DFT results

TaLi5O5 (C2/m, #12) by r²SCAN => E_coh with spin-orbit coupling 5.22 eV/atom
MgGeF6 (R-3, #148), (10-11) slab, top layer half a plane of Mg, then F, from the bulk band edges by HSE => conduction band minimum below the vacuum level 3.67 eV
AgLaBaSe3 (Cmcm, #63), (011) slab, top layer Ag, then Se, from the bulk band edges by r²SCAN+rVV10 => ionization potential 5.61 eV
Cu7LaO12 (Im-3, #204), (110) slab, top layer 2 O, then O and, on the other side, top layer 2 O, then Cu4O2 by r²SCAN => γ_avg 1.20 J m⁻², mean direction-averaged surface stress (tensile positive) 2.7 N/m
HP2-SiS2, V_Si defect, site 4e at 0.06 0.14 0.34, in the growth that favours it most by r²SCAN with HSE06 band edges => ΔHf (EF = E_VBM + Eg/2) 2.02 eV
rock-salt BaS (Fm-3m), Y on Ba's site by r²SCAN+rVV10 with HSE06 band edges => ε(0/+) − Ev 3.08 eV, Ec − ε(0/+) 0.04 eV
RuTiSr3O7 (I4mm, #107), (103) slab, top layer O, then TiO by r²SCAN => E_vac − EF 4.57 eV
sphalerite (ZnS), V_Zn defect, in the growth that favours it most by r²SCAN with HSE06 band edges (remark: further charges may be stable) => ΔHf (EF = E_VBM + Eg/2) 1.18 eV
Ta2O9Te2 (P21/c, #14), N_O defect, site 4e at 0.28 0.07 0.91 by r²SCAN with HSE06 band edges => ZPL energy for electron capture by the 0 charge state 2.83 eV, relaxation energy E_rel (electron capture, initial charge 0) 1.38 eV, average phonon energy for electron capture in charge state 0 53 meV, lower-bound estimate of the Huang–Rhys parameter S for electron trapping in charge state 0 26.2, configuration-coordinate crossing-point barrier for electron capture by the 0 charge state 0.38 eV, luminescence peak if a centre of charge 0 captures an electron radiatively 1.45 eV
Zn4Se3S (R3m), S vacancy by r²SCAN with HSE06 band edges (remark: further charges may be stable) => ZPL energy for electron capture by the +1 charge state 1.63 eV, relaxation energy E_rel (electron capture, initial charge +1) 1.24 eV, average phonon energy for electron capture in charge state +1 12 meV, lower-bound estimate of the Huang–Rhys parameter S for electron trapping in charge state +1 103.6, configuration-coordinate crossing-point barrier for electron capture by the +1 charge state 0.03 eV
Sn2BeMgAs4 (I-4, #82), Li_Mg defect, in the growth that favours it most by r²SCAN+rVV10 with HSE06 band edges (remark: further charges may be stable) => formation energy at the VBM for charge state 0 0.95 eV, formation energy at the VBM for charge state -1 1.01 eV
AlSr3O4F (I4/mcm, #140), (112) slab, top layer half a plane of Sr4O2, then 2 O by r²SCAN => outward relaxation of surface O atoms relative to the slab center -0.30 Å
Ni2La3P2N3 (I4/mmm, #139), (101) slab, top layer half a plane of N, then La and Ni by r²SCAN => E_vac − EF 2.76 eV
Tm4O7BCl (P21/c, #14), V_B defect by HSE (remark: 4f levels left out) => ε(+/2+) − Ev 0.40 eV, Ec − ε(+/2+) 6.14 eV, ε(0/+) − Ev 1.57 eV, Ec − ε(0/+) 4.96 eV, ε(−/0) − Ev 2.08 eV, Ec − ε(−/0) 4.46 eV
cubic diamond (C), H_i-S_C pair by HSE => binding energy of the complex (Fermi energy at the valence band edge, energy released on pairing) -0.89 eV, binding energy of the complex (Fermi energy at mid-gap, energy released on pairing) 3.11 eV, binding energy of the complex (Fermi energy at the conduction band edge, energy released on pairing) 1.44 eV, binding energy of the complex (neutral defects, energy released on pairing) 2.84 eV
ordered In0.5Al0.5Sb (P-4m2, #115), V_In defect by r²SCAN+rVV10 with HSE06 band edges => ε(2−/−) − Ev 0.33 eV, Ec − ε(2−/−) 0.93 eV, ε(3−/2−) − Ev 0.81 eV, Ec − ε(3−/2−) 0.45 eV
CaAl2O4 (P21/m), Mg on Al's site, site 2e at 0.35 0.25 0.87, in the growth that favours it most by r²SCAN with HSE06 band edges (remark: further charges may be stable) => ΔHf (EF = E_VBM + Eg/2) -0.46 eV
Mg2PN3 (Cmc21), S on N's site, site 8b at 0.14 0.2 0.55, in the growth that favours it most by r²SCAN with HSE06 band edges => ΔHf (EF = E_VBM + Eg/2) 2.96 eV
h-BN, Mg_B-Mg_B pair by PBE0 (remark: Mg_B–Mg_B(+2) can rearrange into a lower defect; the host may rearrange around Mg_B–Mg_B(+2); the host may rearrange around Mg_B–Mg_B(+1); Mg_B–Mg_B can rearrange into a lower defect) => ε(+/2+) − Ev 0.40 eV
Tutton salt Cs2Fe(SO4)2·6H2O, (10-2) slab, top layer H (out of OH), then O, 2 H, H, O (out of OH) and OH, from the bulk band edges by HSE => ionization potential 4.96 eV
InSbS3 (Pnma, #62), neutral V_Sb defect, Sb-rich by r²SCAN+rVV10 => energy of formation with atoms fixed at their unrelaxed positions 4.49 eV, change in net magnetisation 1 μB
Pd2US4 (I41/a), (001) surface, ending in half a plane of Pd over 2 S, from the bulk band edges by HSE => conduction band minimum below the vacuum level 5.27 eV
1T-PtS2, N_S defect by r²SCAN+rVV10 with HSE06 band edges => ε(−/0) − Ev 0.81 eV, Ec − ε(−/0) 0.41 eV
SnAu2Ho2 (P42/mnm, #136), (101) slab, top layer HoAu, then Sn by r²SCAN => surface energy σ 1.07 J m⁻²
LaIr5 (P6/mmm), (0001) surface, ending in 3 Ir over LaIr2 by r²SCAN => E_vac − EF 5.38 eV
Ru0.75Re0.25 (P63/mmc), random alloy by r²SCAN => average first-neighbour Ru–Ru interatomic distance 2.69 Å, mean separation between nearest-neighbor ruthenium and rhenium atoms 2.69 Å, average first-neighbour Re–Re interatomic distance 2.71 Å
Ta12Li3O31 (Pm, #6) by r²SCAN => enthalpy of formation -2.98 eV/atom
BaPt2Ga2 (P21/c), (001) surface, ending in half a plane of Ba over Pt by r²SCAN => mean tensile surface stress (τ11 + τ22)/2 0.3 N/m
geikielite (MgTiO3) (R-3), (10-14) surface, ending in O over 2 O by r²SCAN => outward relaxation of surface O atoms relative to the slab center -0.07 Å
ordered MgTe0.5Se0.5 (I-42d, #122), V_Te defect by r²SCAN+rVV10 with HSE06 band edges (remark: further charges may be stable) => luminescence band width at 300 K for capture of a hole by the defect with charge 0 0.56 eV
Ga2Sr3P4 (C2/c, #15), P_Ga defect by r²SCAN with HSE06 band edges (remark: further charges may be stable) => photoluminescence linewidth at 300 K for recombination of a conduction-band electron with the defect in charge state +2 0.37 eV
Ba2MgBi2 (Cmc21), V on Mg's site by r²SCAN+rVV10 with HSE06 band edges => number of unpaired electrons in the +1 charge state 2, number of unpaired electrons in the 0 charge state 3, number of unpaired electrons in the -1 charge state 4